Simulation summary

Calculations on the reaction O-H* + SiMe3(NMe2) → O-SiMe3* + HNMe2 (SiMe3(NMe2) = (dimethylamino)trimethylsilane) on amorphous SiO$_{2}$ with 4.1 OH/nm² (1.45 nm² cell, gas at 10 Pa) with transition-state theory on r²SCAN+rVV10 (remark: this method missed its lab check on sticking probabilities; one patch of a glass that a learned potential made; the saddle may be that of another motion; the slab has a lower form) yield a log10 of the site-normalised net rate (s⁻¹) at 150 °C, parallel reactions not considered of 1.6, a log10 of the site-normalised net rate (s⁻¹) at 250 °C, parallel reactions not considered of 0.7, a log10 of the site-normalised net rate (s⁻¹) at 350 °C, parallel reactions not considered of 0.1 and a log10 of the site-normalised net rate (s⁻¹) at 450 °C, parallel reactions not considered of -0.3.
Calculations on the reaction [C6H5S]* + MoO2Cl2 → Cl* + [C6H5S]MoO2Cl at a full inhibitor layer of benzenethiol (bound by PhSH + NH2* → C6H5S* + NH3; 3.4 per nm²) on a-Si$_{3}$N$_{4}$ surface bearing 4.3 NH$_{2}$ groups and 4.3 NH groups per nm² (1.16 nm² cell, gas at 10 Pa) with transition-state theory on HSE06-D3(BJ)//r²SCAN+rVV10 (remark: not checked against measurements; its edge-sharing tetrahedra may be unusually reactive; one patch of a glass that a learned potential made; the slab has a lower form; with estimated vibrations) yield a log10 of the site-normalised net rate (s⁻¹) at 250 °C, parallel reactions not considered of -10.8, a log10 of the site-normalised net rate (s⁻¹) at 400 °C, parallel reactions not considered of -8.7 and a log10 of the site-normalised net rate (s⁻¹) at 550 °C, parallel reactions not considered of -7.3.